Ir1 Rh1 in Pmmm, (110) facet, d_slab = 8.9 Å by PBE => workfunction 5.34 eV
fcc In, (001) facet, d_slab = 9.2 Å by PBE => workfunction 4.02 eV; vs expt.: In (phase not stated): work function 4.12 eV (polycrystal or average over low-index faces)
As2 Co1 Ni1 in Pnnm, (001) facet, d_slab = 7.2 Å by LDA => workfunction 5.24 eV
C1 Ta1, (110)-cut slab, thickness ≈ 9 Å, Hf substituted for the outermost Ta by PBEsol => workfunction 3.40 eV
osbornite (TiN), (001) facet, d_slab = 6.4 Å by PW91 => workfunction 2.95 eV; vs expt.: TiN (Fm-3m): work function 4.7 eV
As2 Ba1 Cu2 in I4/mmm, (101) facet, d_slab = 7.9 Å by PBE => workfunction 4.29 eV
Mo1 S4 Ta1 in Cm, free-standing 2D crystal, layer count 1 by revPBE => workfunction 5.83 eV
Ge1 Ni1 Pd1 Si1 in P21, (001) facet, d_slab = 16.7 Å by r2SCAN => workfunction 4.52 eV
hcp Ru in P63/mmc, (0001) facet, d_slab = 10.6 Å by PBEsol => workfunction 5.07 eV; vs expt.: work function 5.52 eV (single crystal, (0001) face, photoemission)
GeSb2Se2Te2 in R-3m, (10-11) surface, 3.5 Å film by PBEsol => workfunction 4.79 eV
Al1 Ga1 O3 in R3m, free-standing 2D crystal, 3 ML by MS2 (remark: doubtful) => workfunction 8.52 eV
B2 MgSc in Pm-3m, (110) facet, d_slab = 15.1 Å by r2SCAN => workfunction 3.85 eV